Computed values

Calculations on Bi4O4ICl3 [P4mm] with r2SCAN+rVV10 yield a Vzz(I) of 3.94 ×10²¹ V/m², a (Vxx − Vyy)/Vzz at the I site of 0.00, an I quadrupolar coupling constant CQ (absolute value) of 65.5 MHz and a highest nuclear quadrupole resonance frequency of iodine of 19.6 MHz.
With r2SCAN+rVV10 shifted to the HSE06 gap, we obtain for MgGaAlSe₄ [I4̄] a photon energy at which the direct absorption coefficient reaches 1 μm⁻¹ of 3.29 eV, a calculated blueshift of the absorption onset from the bandgap of 0.03 eV, a photon energy at which the direct absorption coefficient reaches 10 μm⁻¹ of 3.87 eV, a direct absorption coefficient at 589 nm of 0.00 per μm and an ideal solar conversion efficiency of a 0.5 micron thick PV cell without phonon-assisted absorption of 2.3 %.
With r2SCAN meta-GGA, we obtain for LaPdAs₂ [Cmcm] an ε″ (interband, 3 eV) of 11 and an ε″ (interband, 5 eV) of 8.0.
With r2SCAN meta-GGA, we obtain for BaCu₃ [Pmmn] a formation energy from the elements of -0.01 eV atom⁻¹.
With r2SCAN meta-GGA, we obtain for ZrCoAs [Pnma] a mean Bader basin volume V_Bader of Zr of 13.7 Å³, a mean Bader basin volume V_Bader of Co of 12.8 Å³ and a mean Bader basin volume V_Bader of As of 18.7 Å³.
With r2SCAN meta-GGA, we obtain for ZrCuSn₂ [P4/nmm] a D(EF) of 0.49 per eV per atom.
With r2SCAN+U, we obtain for Cs₃Tl₂NpF₉ [P3̄m1] a depth of the opposite-spin VBM below the overall VBM of 0.03 eV and a spin splitting between the conduction band edges of 0.24 eV.
Calculations on Na₂Mn₂(C₂O₄)₃·2H₂O [P2₁/c] with r2SCAN+U+rVV10 yield a ⟨μ_spin(Mn)⟩ including induced moments of 5 Bohr magnetons.
With r2SCAN meta-GGA, we obtain for V₂MoAl [P4₂/mmc] a bulk modulus K of 193 GPa.
With r2SCAN meta-GGA, we obtain for Hf2GaAl [Amm2] a Vzz(Ga) of 5.90 ×10²¹ V/m², a (Vxx − Vyy)/Vzz at the Ga site of 0.15, a Ga quadrupolar coupling constant CQ (absolute value) of 24.4 MHz, a highest nuclear quadrupole resonance frequency of gallium of 12.2 MHz, a Vzz(Al) of 1.48 ×10²¹ V/m² and a (Vxx − Vyy)/Vzz at the Al site of 0.48.
With r2SCAN+rVV10, we obtain for PdRh₂Te₆ [P3̄1m] a Vzz(Te) of 14.6 ×10²¹ V/m² and a (Vxx − Vyy)/Vzz at the Te site of 0.34.
With r2SCAN+rVV10, we obtain for C9H13NO6S [P21] a dE_g/dP of -48.7 meV/GPa, a calculated band gap volume deformation potential of 1.02 eV, a calculated direct-gap volume deformation potential aV of 0.95 eV and a B of 20.9 GPa.
Calculations on Sb₃Te₂ [R3̄m] with r2SCAN+rVV10 yield a formation energy from the elements of -0.05 eV atom⁻¹.
Calculations on CrMnAlC [P3̄m1] with r2SCAN meta-GGA yield a volume per atom of 11.1 Å³/atom.
Calculations on LaAu₈Ga₄ [I4/mmm] with r2SCAN meta-GGA yield a crystal density of 14 g/cc.
With r2SCAN+rVV10 shifted to the HSE06 gap, we obtain for CeBr₈ [C2/c] a refractive index in the long-wavelength limit of 2.19, an electronic dielectric constant of 4.80, an optical constant n at 589 nm of 2.46, an optical birefringence (λ → ∞) of 0.436, a birefringence Δn at 589 nm of 0.581 and a photon energy at which the direct absorption coefficient reaches 1 μm⁻¹ of 1.94 eV.
With r2SCAN meta-GGA, we obtain for BaAgAu2Zn [I-4m2] a L* (CIELAB colour) of 84, an a* value of -2, a b* coordinate in CIELAB colour space of 6 and a metric chroma C*ab of 7.
Calculations on CaCu₂Ga [P6₃/mmc] with r2SCAN meta-GGA yield a Cu quadrupolar coupling constant CQ (absolute value) of 30.5 MHz, a highest nuclear quadrupole resonance frequency of copper of 15.2 MHz, a Vzz(Ga) of 10.3 ×10²¹ V/m², a (Vxx − Vyy)/Vzz at the Ga site of 0.00, a Ga quadrupolar coupling constant CQ (absolute value) of 42.7 MHz and a highest nuclear quadrupole resonance frequency of gallium of 21.4 MHz.
Calculations on CsRbAuF6 [Cm] with r2SCAN meta-GGA yield a mean Bader basin volume V_Bader of Cs of 31.6 Å³, a mean Bader basin volume V_Bader of Rb of 25.8 Å³, a mean Bader basin volume V_Bader of Au of 13.2 Å³ and a mean Bader basin volume V_Bader of F of 15.3 Å³.
Calculations on Sr₂Mg₄Ag₃Zn [P4̄m2] with r2SCAN meta-GGA yield a Vzz(Sr) of 1.22 ×10²¹ V/m², a (Vxx − Vyy)/Vzz at the Sr site of 0.28, a Sr quadrupolar coupling constant CQ (absolute value) of 9.02 MHz, a highest nuclear quadrupole resonance frequency of strontium of 1.49 MHz, a Vzz(Zn) of 0.62 ×10²¹ V/m² and a (Vxx − Vyy)/Vzz at the Zn site of 0.00.
Calculations on Ag₃Al₂F₉ [R3̄c] with r2SCAN meta-GGA yield an electron density-of-states effective mass of 0.50 m_0, an effective density of states in the conduction band at 300 K of 8.9e+18 per cm³, an energy separation to the next conduction band of 2.77 eV, a hole effective mass of 18 m_0, a hole density-of-states effective mass of 36 m_0 and an effective DOS Nv (T = 300 K) of 5.4e+21 per cm³.
Calculations on FePd₂Zn [P4/mmm] with r2SCAN meta-GGA yield a Vzz(Fe) of 3.76 ×10²¹ V/m², a (Vxx − Vyy)/Vzz at the Fe site of 0.00, a Vzz(Pd) of 4.69 ×10²¹ V/m², a (Vxx − Vyy)/Vzz at the Pd site of 0.00, a Pd quadrupolar coupling constant CQ (absolute value) of 74.9 MHz and a highest nuclear quadrupole resonance frequency of palladium of 22.5 MHz.
Calculations on LaAgSn [P63/mmc] with r2SCAN meta-GGA yield a formation energy from the elements of -0.71 eV atom⁻¹.
Calculations on Sc₂MnCu₃ [P6₃/mmc] with r2SCAN meta-GGA yield a volume per atom of 15.4 Å³/atom.